| Compound | Space group | System | Functional | Remark | Result |
|---|---|---|---|---|---|
| Ga2 Se1 Te1 | P3m1, No. 156 | - | MACE-MPA-0+D3(BJ) (machine-learned potential) | - | average volume per atom 26.9 Å³/atom |
| Ga1 In1 Li3 | - | slab cut parallel to the (112̄0) plane, approximately 9 Å thick, with Hg on the outermost In sites | DFT (r2SCAN) | - | density of states within about 0.2 eV of the Fermi energy 0.343 states/eV per atom |
| Ge2 Pd2 Sr1 | I4/mmm, No. 139 | Hᵢ⁰, vs. pure elements, 25 atoms/cell | PET-OMAD-S (machine-learned potential) | - | formation enthalpy 0.18 eV |
| Pt1 S4 Se2 Sn2 | - | 2D sheet | DFT-PBEsol | - | IP 6.27 eV |
| ilmenite-type manganese metastannate | R3̄, No. 148 | Mn_Sn⁰, vs. pure elements, 40 atoms/cell | AM05 | doubtful: it includes the strain energy of another functional's geometry | formation enthalpy -0.13 eV |
| Ga2AlN3 | I-4m2 | neutral Ga-on-Al antisite, 30-atom cell, from the pure elements | DFT-PBE | doubtful: it includes the strain energy of another functional's geometry | formation enthalpy 2.05 eV |
| Pb4 Se1 Te3 | Pm3̄m, No. 221 | - | rev-vdW-DF2 | - | VRH shear modulus G 25.56 GPa; Hill-averaged Young's modulus 64.06 GPa; energy relative to the composition-weighted average of PbSe and PbTe in their Fm3̄m forms 22.83 meV atom⁻¹; Poisson's ratio (Hill) 0.253; speed of sound (longitudinal, polycrystalline) 3.105 km/s; polycrystalline transverse sound velocity 1.784 km/s |
| Cu2 Ru4 Ta3 Ti3 | P3̄m1, No. 164 | Sc_Ti (14-fold site), Sc doping level: 16.7% | DFT (r2SCAN) | - | density of states within about 0.4 eV of the Fermi energy 0.491 states/eV per atom |